DFT results

Q: What does r2SCAN give for an As dangling bond (backed by one Al, one Ga and one In) with added SH near the interface of Al2O3 on As-terminated In0.5Ga0.5As(001) (depth 0.8 Å in In0.5Ga0.5As from interface 2, between its lower As-terminated (001) face and Al2O3) (remark: one site in one model; shallow levels aren't counted; a lower structure may be missing; the passivant also bonds to other atoms; includes a wider rearrangement of the stack; a nearby site is lower; a lower state of another sort isn't counted)?
A: The equilibrium defect charge state across the full band gap of In0.5Ga0.5As is 0.00 e.